Q: What does HSE06 hybrid DFT give for O on N's site next to Sc on Al's site in wurtzite AlN (space group P63mc) (charge 0, spin 1/2, about C1 symmetry, nucleus: Al with 4 N at 1.87 to 1.90 Å, 5.28 Å from the atom with the most spin) (remark: the isotropic part lacks core polarization)?
A: The smallest-magnitude principal component of A(²⁷Al) is 27.9 MHz, the ²⁷Al principal hyperfine constant A_ii (middle in magnitude) is 28.2 MHz and the largest-magnitude principal value of the ²⁷Al hyperfine tensor is 32.4 MHz.